With HSE06, we obtain for Te substituting for S (site 2 of 3) in monoclinic Ga2S3 (space group Cc) (1 in 18) (remark: doubtful: it includes the strain energy of another functional's geometry) an energy of substitution of 0.95 eV.
Calculations on sulfur-site antimony (next to 3 Re) in TaRe3S4Te4 (space group R3m, rhombohedral) (on 1 of 16 sublattice sites) with LDA (remark: doubtful: it includes the strain energy of another functional's geometry) yield an energy of substitution of 1.87 eV.
Calculations on antimony-site tin in Sr2PtNSb (space group P4/mmm, tetragonal) (on 1 of 6 sublattice sites) with r2SCAN-L (remark: doubtful: it includes the strain energy of another functional's geometry) yield an energy of substitution of 1.08 eV.
Calculations on Bi substituting for Ti in MgTi2O5 (space group C2/c) (1 in 12) with HSE06 yield an energy of substitution of 8.38 eV.
With LDA, we obtain for sulfur-site tellurium in berndtite (tin disulfide) (space group P-3m1, trigonal) (on 1 of 18 sublattice sites) (remark: doubtful: it includes the strain energy of another functional's geometry) an energy of substitution of 0.94 eV.
Calculations on germanium-site vanadium in Ti5Ge3 (space group P63/mcm, hexagonal) (on 1 of 12 sublattice sites) with PET-MAD-S 1.6 (machine-learned potential) yield an energy of substitution of 2.62 eV.
With OFR2, we obtain for Ga substituting for Zn (next to 10 Zn) in MgHfZn11 (space group P-1) (1 in 22) (remark: doubtful: it includes the strain energy of another functional's geometry) an energy of substitution of 0.33 eV.
With PET-OMat-S (machine-learned potential), we obtain for tungsten-site yttrium in tungsten diarsenide (WAs2) (space group C2/m, monoclinic) (on 1 of 12 sublattice sites) an energy of substitution of -1.29 eV.
With HSE06, we obtain for oxygen-site nitrogen (site 1 of 2) in Ba2SrO3 (space group Fddd, orthorhombic) (on 1 of 12 sublattice sites) (remark: doubtful: it includes the strain energy of another functional's geometry) an energy of substitution of 5.27 eV.
With HSE06, we obtain for gold-site hafnium in Au3Cu (space group Pm-3m, cubic) (on 1 of 24 sublattice sites) an energy of substitution of -0.99 eV.
Calculations on tantalum-site hafnium in strontium metatantalate (SrTa2O6) (space group P4/mmm, tetragonal) (on 1 of 8 sublattice sites) with SevenNet-0 (machine-learned potential) yield an energy of substitution of -0.04 eV.
Calculations on indium-site gallium in Pt8In2P (space group Cmmm, orthorhombic) (on 1 of 6 sublattice sites) with HSE06 (remark: doubtful: it includes the strain energy of another functional's geometry) yield an energy of substitution of -0.06 eV.